FeTiCaSrO$_{6}$ [F-43m, cubic], in the SrCaZrFeO$_{6}$ lattice by DFT-PBE → calculated band gap 0.0 eV
Al$_{2}$GaInN$_{4}$ [I-4, tetragonal] by PET-OMAD-S (machine-learned potential) → volume 12 Å³ per atom
zinc-blende InP, under uniaxial strain of +1% in the [111] direction by PBE+D3(BJ) → hole mass (harmonic mean over directions) 0.106 m_e, energy relative to the unstrained cell 0.832 meV/atom, uniaxial stress, positive in tension 1.034 GPa [experiment: unstrained InP (zincblende, F-43m): hole mass = 0.6 m_e]
Nb$_{2}$AsP [Cm, monoclinic] by PET-OMAD-S (machine-learned potential) → bulk modulus 167 GPa
Nb$_{4}$TiC$_{2}$N$_{3}$ [R-3m, rhombohedral] by DFT-PBE → density 7.480 g/cm³, mean distance to the nearest neighbour 2.199 Å, lattice constant a 3.119 Å, lattice constant c 38.38 Å, mean distance from the Ti site to its 6 nearest neighbours 2.193 Å
NiS [Fm-3m], +3% uniaxial strain along [111] by DFT-PBE → lattice constant a 4.751 Å, density 5.626 g/cm³, mean distance to the nearest neighbour 2.376 Å, shortest distance from Ni to its first shell of neighbours 2.376 Å, longest distance from Ni to its first shell of neighbours 2.376 Å, mean transverse strain -1.092 % [experiment: unstrained NiS (millerite, R3m): density = 5.5 g/cm³ (specific gravity)]
α-Ti$_{3}$C$_{2}$Si, -1.6% (0001) biaxial strain by DFT-PBE → lattice constant a 3.025 Å, lattice constant c 17.90 Å, density 4.582 g/cm³, mean distance to the nearest neighbour 2.197 Å, shortest distance from Si to its first shell of neighbours 2.699 Å, longest distance from Si to its first shell of neighbours 2.699 Å [experiment: unstrained Ti3C2Si (P63/mmc): a = 3.06, c = 17.69 Å, density = 4.52 g/cm³ (theoretical density from lattice parameters)]
Ge$_{7}$C [P3m1, trigonal] by PET-MAD-S 1.6 (machine-learned potential) → lowest optical phonon at the zone centre (negative if imaginary) 53.63 cm⁻¹
paraelectric hexagonal MnYO$_{3}$ [P6$_{3}$/mmc, hexagonal] by DFT-PBEsol → net magnetic moment 0.8 μB per atom [experiment: MnYO3 (hexagonal, P63cm): saturation moment per atom = 0.04 μB (in a saturating field, average per Mn over oxygen-deficient strained film on Al2O3 with coexisting ferromagnetic and antiferromagnetic regions, SQUID magnetometry)]
WTe$_{2}$, two-dimensional (2D) nanosheet, uniaxial strain of +3% parallel to the shortest primitive vector, no Poisson relaxation by Stillinger-Weber (force field) → energy relative to the unstrained cell 8.628 meV/atom, uniaxial stress, positive in tension 2.446 N/m
GeC$_{4}$Si$_{3}$ [P3m1, trigonal], external pressure of 20 GPa by DFT-PBE → volume 10 Å³ per atom
BaPbZr2O6 [P4/mmm], -1% biaxial strain in the (001) plane by DFT (LDA) → energy relative to the unstrained cell 3.670 meV/atom, mean in-plane stress, positive in tension -4.284 GPa
MoWTa$_{2}$Si$_{8}$ [Cmm2, orthorhombic], -3% (100) biaxial strain by DFT-PBE → longest distance from Si to its first shell of neighbours 2.667 Å, strain normal to the (100) plane 0.925 %
TiMoS4 [P-6m2] by GFN1-xTB (tight binding) (remark: doubtful: it relaxed to a cell whose proportions differ from the given one's by over 8%; without LO-TO splitting) → highest zone-center phonon frequency 394 cm⁻¹
MnSr$_{2}$S$_{4}$ [I4/mmm, tetragonal], +3.6% (001) biaxial strain by PET-OMat-S (machine-learned potential) → energy relative to the unstrained cell 14.99 meV/atom, mean in-plane stress, positive in tension 2.728 GPa
NiAs-type TiAs by DFT-r2SCAN → volume 18 Å³ per atom